compound; space group; case; functional; remark; highest zone-center phonon frequency [cm-1]
HgCd₂S₂Se; P3m1; -; Stillinger-Weber (force field); without LO-TO splitting; 369
YFe2Al2; I4/mmm; -; MACE-MPA-0 (machine-learned potential); without LO-TO splitting; 309
Ag-Cu-Au compound AgCu₃Au₃; I4mm; -; DFT-PBEsol; without LO-TO splitting; 222
Ni-Pt-Co compound NiPtCo₆; P4/nmm; -; SevenNet-0 (machine-learned potential); without LO-TO splitting; 251
Sn₃Pb₅O₈ (tin lead oxide); I4mm; -; SevenNet-l3i5 (machine-learned potential); without LO-TO splitting; 444
Pb2CdZnSe4; Pmmm; -; MACE-MPA-0 (machine-learned potential); without LO-TO splitting; 162
La-Ru-Sn compound LaRuSn; P4/nmm; -; DFT-PBEsol; without LO-TO splitting; 207
Ta-Fe-Al compound TaFe₂Al; P4/mmm; -; hybrid DFT (HSE06); without LO-TO splitting; 398
La-Ga compound LaGa₂; P6/mmm; +2% uniaxial deformation along [1-100], cell otherwise fixed; HISS; without LO-TO splitting; 250
LiInC (lithium indium carbide); P6₃/mmc; -; PET-OMAD-S (machine-learned potential); without LO-TO splitting; 551
Pt₄TiSSe₉; P3m1; -; rVV10; without LO-TO splitting; 278
tetragonal CHN; -; at p = 1.5 GPa; PET-OMAD-S+D3(BJ) (machine-learned potential); without LO-TO splitting; 3014
Ba6CdAu; I4/mmm; -; DFT-PBEsol; without LO-TO splitting; 102
LiNi₂As₂ (lithium nickel arsenide); I4/mmm; -; PET-OMat-S (machine-learned potential); without LO-TO splitting; 249
Ti₃V₂N₄ (titanium vanadium nitride); C2/m; -; DFT-PBEsol; without LO-TO splitting; 699
C₉H₅N; P-1; -; rVV10; without LO-TO splitting; 3129
Pt-Ag-Sn compound PtAg₂Sn₄; C2/m; -; hybrid DFT (HSE06); without LO-TO splitting; 178
Pd-Ni compound Pd₄Ni; I4/mmm; -; EAM (force field); without LO-TO splitting; 234
Nb-Ni compound NbNi₄; R-3m; -; PET-OMat-S (machine-learned potential); without LO-TO splitting; 276
Ti-Co-Al compound TiCo₃Al₅; Imm2; -; SevenNet-l3i5 (machine-learned potential); "doubtful: it relaxed to a cell whose proportions differ from the given one's by over 8%; without LO-TO splitting"; 334
Ti-Pt-Li compound TiPt₃Li₂; Cmmm; -; DFT-PBEsol; without LO-TO splitting; 470
CaAuF₅ (calcium gold fluoride); P-1; -; DFT (r2SCAN); without LO-TO splitting; 604
GaAl₂P₃ (gallium aluminum phosphide); P3m1; uniaxially strained by +1.6% along [0001]; DFT-PBEsol; without LO-TO splitting; 433
CoPdS₃ (cobalt palladium sulfide); R3c; -; PET-OMAD-S (machine-learned potential); without LO-TO splitting; 387
SrCoGaO₆ (strontium cobalt gallium oxide); P312; -; PET-OMat-S (machine-learned potential); without LO-TO splitting; 564
Co-Pd compound Co₃Pd; P-6m2; -; EAM (force field); without LO-TO splitting; 301
W-Mn compound W₅Mn₃; P4/mmm; -; PET-OMat-S (machine-learned potential); without LO-TO splitting; 241
Sr₂ScNbO₆ (strontium scandium niobium oxide); C2/m; -; MACE-MPA-0 (machine-learned potential); without LO-TO splitting; 763
PtS (platinous sulfide); P4₂/mmc; +1.5% equibiaxial strain in (001), other strain components zero; DFT (r2SCAN); without LO-TO splitting; 456
ScIn₂YN₄ (scandium indium yttrium nitride); Pmm2; -; DFT-PBEsol; without LO-TO splitting; 602
C5H5NO3S; P21/c; at 6 GPa; HSE06+D3(BJ); without LO-TO splitting; 3349
V4Fe2NiPtSn4; I-4; -; MACE-MPA-0 (machine-learned potential); without LO-TO splitting; 254